TiO₂ (anatase, 8 f.u. cell, 4 Si in place of Ti), one special quasirandom structure, stress-free, space group P2221, axes of the ideal anatase cell ordered a ≤ b by PBEsol on r2SCAN+rVV10 geometries (remark: not checked against measurements) => average a-axis dynamical effective charge of silicon 4.38 e, average Si Born charge Z* parallel to b 4.38 e, average Born effective charge of Si along the c axis 4.32 e, average a-axis dynamical effective charge of titanium 5.58 e, average Ti Born charge Z* parallel to b 5.58 e, average Born effective charge of Ti along the c axis 4.85 e